{"compound": "hexagonal Y4AuC2S", "space_group": "#187", "method": "r2SCAN", "Y 4d partial density of states at the Fermi level per eV per Y atom": 0.61, "Au 5d partial density of states at the Fermi level per eV per Au atom": 0.042, "C 2p partial density of states at the Fermi level per eV per C atom": 0.068, "S 3p partial density of states at the Fermi level per eV per S atom": 0.029}
{"compound": "trigonal ordered Hf0.5Zr1.5CSe", "space_group": "#156", "method": "r2SCAN", "Hf 5d partial density of states at the Fermi level per eV per Hf atom": 0.25, "Zr 4d partial density of states at the Fermi level per eV per Zr atom": 0.32, "C 2p partial density of states at the Fermi level per eV per C atom": 0.028, "Se 4p partial density of states at the Fermi level per eV per Se atom": 0.023}
{"compound": "MgRh3Zn2", "space_group": "P4/mmm", "method": "r2SCAN", "Rh 4d partial density of states at the Fermi level per eV per Rh atom": 0.68, "Zn 3d partial density of states at the Fermi level per eV per Zn atom": 0.022}
{"compound": "tetragonal La2Cu3Ga4Sn", "space_group": "#115", "method": "r2SCAN", "La 5d partial density of states at the Fermi level per eV per La atom": 0.67, "La 4f partial density of states at the Fermi level per eV per La atom": 0.080, "Cu 3d partial density of states at the Fermi level per eV per Cu atom": 0.11, "Ga 4s partial density of states at the Fermi level per eV per Ga atom": 0.034, "Ga 4p partial density of states at the Fermi level per eV per Ga atom": 0.31, "Sn 5s partial density of states at the Fermi level per eV per Sn atom": 0.027}
{"compound": "rhombohedral Na6PdAu2", "space_group": "#166", "method": "r2SCAN", "Pd 4d partial density of states at the Fermi level per eV per Pd atom": 0.26, "Au 5d partial density of states at the Fermi level per eV per Au atom": 0.041}
{"compound": "tetragonal SrCdInGa2", "space_group": "#119", "method": "r2SCAN", "Sr 4d partial density of states at the Fermi level per eV per Sr atom": 0.27, "Cd 4d partial density of states at the Fermi level per eV per Cd atom": 0.011, "In 5s partial density of states at the Fermi level per eV per In atom": 0.048, "In 5p partial density of states at the Fermi level per eV per In atom": 0.14, "Ga 4s partial density of states at the Fermi level per eV per Ga atom": 0.023, "Ga 4p partial density of states at the Fermi level per eV per Ga atom": 0.26}
{"compound": "tetragonal Ni5AlP", "space_group": "#123", "method": "r2SCAN", "Ni 3d partial density of states at the Fermi level per eV per Ni atom": 0.15, "Al 3p partial density of states at the Fermi level per eV per Al atom": 0.098, "P 3p partial density of states at the Fermi level per eV per P atom": 0.094}
{"compound": "Sr2Sn2N", "space_group": "P21/m", "method": "r²SCAN+rVV10", "Sr 4d partial density of states at the Fermi level per eV per Sr atom": 0.25, "Sn 5s partial density of states at the Fermi level per eV per Sn atom": 0.026, "Sn 5p partial density of states at the Fermi level per eV per Sn atom": 0.39, "N 2p partial density of states at the Fermi level per eV per N atom": 0.12}
{"compound": "Pd2PtSe4", "space_group": "Imma", "method": "r2SCAN", "Pd 4d partial density of states at the Fermi level per eV per Pd atom": 0.38, "Pt 5d partial density of states at the Fermi level per eV per Pt atom": 0.12, "Se 4p partial density of states at the Fermi level per eV per Se atom": 0.34}
{"compound": "orthorhombic BaCaPdSi3", "space_group": "#69", "method": "r2SCAN", "Ba 5d partial density of states at the Fermi level per eV per Ba atom": 0.40, "Ca 3d partial density of states at the Fermi level per eV per Ca atom": 0.36, "Pd 4d partial density of states at the Fermi level per eV per Pd atom": 0.27, "Si 3p partial density of states at the Fermi level per eV per Si atom": 0.47}
{"compound": "cubic HfTiMoRh", "space_group": "#216", "method": "r2SCAN", "Hf 5d partial density of states at the Fermi level per eV per Hf atom": 0.41, "Ti 3d partial density of states at the Fermi level per eV per Ti atom": 0.69, "Mo 4d partial density of states at the Fermi level per eV per Mo atom": 1.06, "Rh 4d partial density of states at the Fermi level per eV per Rh atom": 0.41}
{"compound": "monoclinic CsPuCl14", "space_group": "#5", "method": "r²SCAN+rVV10", "Pu 6d partial density of states at the Fermi level per eV per Pu atom": 0.005, "Pu 5f partial density of states at the Fermi level per eV per Pu atom": 0.10, "Cl 3p partial density of states at the Fermi level per eV per Cl atom": 0.23}
{"compound": "rhombohedral Bi2AsS", "space_group": "#166", "method": "r²SCAN+rVV10", "Bi 6s partial density of states at the Fermi level per eV per Bi atom": 0.009, "Bi 6p partial density of states at the Fermi level per eV per Bi atom": 0.70, "As 4s partial density of states at the Fermi level per eV per As atom": 0.077, "As 4p partial density of states at the Fermi level per eV per As atom": 0.098, "S 3p partial density of states at the Fermi level per eV per S atom": 0.14}
{"compound": "cubic Ba2LaIrO6", "space_group": "#225", "method": "r2SCAN", "Ba 5d partial density of states at the Fermi level per eV per Ba atom": 0.070, "La 5d partial density of states at the Fermi level per eV per La atom": 0.13, "La 4f partial density of states at the Fermi level per eV per La atom": 0.044, "Ir 5d partial density of states at the Fermi level per eV per Ir atom": 1.80, "O 2p partial density of states at the Fermi level per eV per O atom": 0.17}
{"compound": "tetragonal W2Mo", "space_group": "#139", "method": "r2SCAN", "W 5d partial density of states at the Fermi level per eV per W atom": 0.35, "Mo 4d partial density of states at the Fermi level per eV per Mo atom": 0.40}
{"compound": "La2Cu3ZnGe4", "space_group": "P-4m2", "method": "r2SCAN", "La 5d partial density of states at the Fermi level per eV per La atom": 0.37, "La 4f partial density of states at the Fermi level per eV per La atom": 0.088, "Cu 3d partial density of states at the Fermi level per eV per Cu atom": 0.11, "Zn 3d partial density of states at the Fermi level per eV per Zn atom": 0.013, "Ge 4s partial density of states at the Fermi level per eV per Ge atom": 0.027, "Ge 4p partial density of states at the Fermi level per eV per Ge atom": 0.30}
{"compound": "CaZn3Si2", "space_group": "C2/m", "method": "r2SCAN", "Ca 3d partial density of states at the Fermi level per eV per Ca atom": 0.23, "Zn 3d partial density of states at the Fermi level per eV per Zn atom": 0.008, "Si 3p partial density of states at the Fermi level per eV per Si atom": 0.18}
{"compound": "hexagonal UIrB3", "space_group": "#194", "method": "r2SCAN", "U 6d partial density of states at the Fermi level per eV per U atom": 0.20, "U 5f partial density of states at the Fermi level per eV per U atom": 1.82, "Ir 5d partial density of states at the Fermi level per eV per Ir atom": 0.33, "B 2p partial density of states at the Fermi level per eV per B atom": 0.088}
{"compound": "tetragonal La6AgSn", "space_group": "#139", "method": "r2SCAN", "La 5d partial density of states at the Fermi level per eV per La atom": 0.78, "La 4f partial density of states at the Fermi level per eV per La atom": 0.075, "Ag 4d partial density of states at the Fermi level per eV per Ag atom": 0.039, "Sn 5s partial density of states at the Fermi level per eV per Sn atom": 0.021, "Sn 5p partial density of states at the Fermi level per eV per Sn atom": 0.30}
{"compound": "monoclinic Mg3Zn2As4", "space_group": "#12", "method": "r2SCAN", "Zn 3d partial density of states at the Fermi level per eV per Zn atom": 0.006, "As 4s partial density of states at the Fermi level per eV per As atom": 0.013, "As 4p partial density of states at the Fermi level per eV per As atom": 0.28}
{"compound": "rhombohedral U4C2N", "space_group": "#166", "method": "r2SCAN", "U 6d partial density of states at the Fermi level per eV per U atom": 0.19, "U 5f partial density of states at the Fermi level per eV per U atom": 1.70, "C 2p partial density of states at the Fermi level per eV per C atom": 0.028, "N 2p partial density of states at the Fermi level per eV per N atom": 0.028}
{"compound": "orthorhombic NbV3W2", "space_group": "#65", "method": "r2SCAN", "Nb 4d partial density of states at the Fermi level per eV per Nb atom": 0.93, "V 3d partial density of states at the Fermi level per eV per V atom": 1.28, "W 5d partial density of states at the Fermi level per eV per W atom": 0.73}
{"compound": "tetragonal ZrTa2Mn3", "space_group": "#123", "method": "r2SCAN", "Zr 4d partial density of states at the Fermi level per eV per Zr atom": 0.17, "Ta 5d partial density of states at the Fermi level per eV per Ta atom": 0.14, "Mn 3d partial density of states at the Fermi level per eV per Mn atom": 0.86}
{"compound": "Ta8Nb3", "space_group": "C2/m", "method": "r2SCAN", "Ta 5d partial density of states at the Fermi level per eV per Ta atom": 1.04, "Nb 4d partial density of states at the Fermi level per eV per Nb atom": 1.10}